Simulation summary

## CH3CH2I(ads) → C2H5(ads) + I(ads) on Ir(111) at a Cl precoverage of 7.8 nm⁻², slab cell with a surface area of 1.03 nm²
harmonic transition-state theory on RPBE//rev-vdW-DF2 results
remark: the barrier may be too high, as the path starts above the reactants' lowest state; the layer rearranges into a higher form than its reference, and a lower one may exist; the search may have missed a lower arrangement of the layer; a lower path, on which other bonds change too, may exist; the reactant is unbound in this method, so this means little
log10 of the forward rate constant in s⁻¹ (200 °C): -8.3
log10 of the forward rate constant in s⁻¹ (300 °C): -4.6
log10 of the forward rate constant in s⁻¹ (400 °C): -1.9

## W(CH3)6(ads) → W(CH2)(CH3)5(ads) + H(ads) on Si-terminated tetragonal WSi2(112), N(CH3)2-precovered at 3.2 nm⁻², slab cell with a surface area of 1.24 nm²
harmonic transition-state theory on RPBE//rev-vdW-DF2 results
remark: may be too fast, as any rise to the separated fragments isn't counted; the reactant is unbound in this method, so this means little
log10 of the forward rate constant in s⁻¹ (200 °C): -1.7
log10 of the forward rate constant in s⁻¹ (300 °C): 0.8
log10 of the forward rate constant in s⁻¹ (400 °C): 2.6

## the reaction O2* → 2 O* on Rh(111) precovered with 1.9 (MeCp) per nm², 1.57 nm² cell
harmonic transition-state theory on r2SCAN+rVV10//rev-vdW-DF2 results
remark: the same calculation in rev-vdW-DF2 missed its lab check on clean surfaces' barriers; the slab's lower magnetic state isn't used
log10 of the forward rate constant in s⁻¹ (200 °C): 11.8
log10 of the forward rate constant in s⁻¹ (300 °C): 12.0
log10 of the forward rate constant in s⁻¹ (400 °C): 12.2
log10 of the backward rate constant in s⁻¹ (300 °C, per site at unit coverages): -10.7

## the reaction HfH(cyclo[CCHCHCHCH])Cl* → HfH(cyclo[CCHCHCHCH])* + Cl* on Hf/N-terminated HfN(100)
harmonic transition-state theory on r2SCAN+rVV10//rev-vdW-DF2 results
remark: the same calculation in rev-vdW-DF2 missed its lab check on barriers
log10 of the forward rate constant in s⁻¹ (200 °C): 2.4
log10 of the forward rate constant in s⁻¹ (300 °C): 4.2
log10 of the forward rate constant in s⁻¹ (400 °C): 5.5
log10 of the backward rate constant in s⁻¹ (300 °C, per site at unit coverages): 8.7